DFT results

crystal	system	theory	remark	result
Al(N(CH3)2)3Cl* → Al(N(CH3)2)3* + Cl* on the Al/Ir-terminated IrAl(110) surface	-	harmonic transition-state theory on RPBE//rev-vdW-DF2	-	log10(kf/s⁻¹) at 200 °C 4.1; log10(kf/s⁻¹) at 300 °C 5.7; log10(kf/s⁻¹) at 400 °C 6.9; base-10 logarithm of the per-site reverse rate constant in s⁻¹ at 300 °C and unit coverages -1.4
α-cristobalite SiO2(101) with 4.9 single silanols per nm²	etch step (*O)2GeF2 + HCl(g) → (*O)GeClF2 + *OH (HCl breaking the Ge-O back bond; once the site has reacted with 1 HF; Ge in place of the reacting Si atom), 1.63 nm² cell	HSE06-D3(BJ)//r2SCAN+rVV10 with a ωB97M-V cluster correction	not checked against measurements	pre-reaction adsorption energy (negative = favorable) -0.38 eV; product energy relative to the separated reactants -0.37 eV
(001)-(2×1) surface of Si with a Ge surface layer one atom thick, clean away from the reaction site	reaction SiHCl* → SiH* + Cl* (decomposition of an adsorbed fragment; the group's Cl moves to a surface Ge atom that is three or more bonds from its site) bridging neighbouring atoms of two dimers in one row (Ge and Ge), 2.36 nm² cell	HSE06-D3(BJ)//r2SCAN+rVV10	not checked against measurements; a state with two lone dangling bonds may have a lower, spin-polarized form; the initial surface has a lower form	reaction energy 0.16 eV
Si(100) 2×1 with both atoms of every dimer bearing one F	etch step (*Si)2(*SiF)Si• + HBr(g) → (*Si)2(*SiF)SiBr + H(g) (the dangling bond taking Br from HBr), 1.18 nm² cell	rev-vdW-DF2//r2SCAN+rVV10	r2SCAN+rVV10 missed its lab check on barriers; semilocal DFT tends to lower or remove radicals' barriers	reaction barrier with respect to the adsorbed reactant 0.68 eV; saddle-point energy relative to the separated reactants 0.41 eV; backward barrier from the adsorbed product state 0.00 eV; overall activation barrier including product desorption (maximum energy increase from any state to a subsequent one) 0.73 eV
the gas-phase dissociative electron attachment e⁻ + SeOF3 → SeF3⁻ + O	-	PBE0-D3(BJ)//ωB97X-D3(BJ)	not checked against measurements	thermodynamic energy threshold E_thr at 0 K -0.39 eV
low-density amorphous InGaZnO4 (4.75 g/cm³)	O atom (bonded to 2 In and 1 Ga; 3.88 Å from the defect) at an O vacancy holding one H (charge +1; as H on metal; the missing O was bonded to 2 In and 1 Ga; nearest metals Ga at 1.9 Å, In at 2.4 Å, In at 2.9 Å, Zn at 3.3 Å and Zn at 4.0 Å)	LAK on r2SCAN geometries	such values missed their lab check; a learned potential made the glass	¹⁷O C_Q 2.97 MHz
CH3CH(CH3)N* → CH3C(CH3)N* + H* on Ni(111)	-	harmonic transition-state theory on RPBE//rev-vdW-DF2	-	log10(kf/s⁻¹) at 200 °C 4.6; log10(kf/s⁻¹) at 300 °C 6.1; log10(kf/s⁻¹) at 400 °C 7.2; base-10 logarithm of the per-site reverse rate constant in s⁻¹ at 300 °C and unit coverages 5.2
isolated neutral Kr–Ta atom pair	lowest electronic state found, relative to the separate atoms	scalar-relativistic MP2	not checked against measurements; lacks spin-orbit coupling, which matters here	interatomic potential energy U(r) at r = 1.8 Å 9.101 eV; interatomic potential energy U(r) at r = 2 Å 4.083 eV; interatomic potential energy U(r) at r = 2.2 Å 1.849 eV; interatomic potential energy U(r) at r = 2.4 Å 0.895 eV; interatomic potential energy U(r) at r = 2.6 Å 0.476 eV; interatomic potential energy U(r) at r = 2.8 Å 0.270 eV